[PBE+D3(BJ)] B2AsSb (space group R3m, No. 160): average volume per atom = 16 Å³/atom